When the gas-phase electron-impact dissociative ionization SbH$_2$(NCO) + e⁻ → H⁺ + SbH(NCO) + 2e⁻ is calculated with r2SCAN-D4//ωB97X-D3(BJ) (remark: not checked against measurements), the minimum energy thermochemically required for the reaction at 0 K is 16.22 eV.
When the gas-phase electron-impact dissociative ionization TaO$_2$H + e⁻ → O⁺ + Ta(O)H + 2e⁻ is calculated with PBE0-D3(BJ)//ωB97X-D3(BJ) (remark: not checked against measurements; a ground state's spin is unsure), the minimum energy thermochemically required for the reaction at 0 K is 20.86 eV.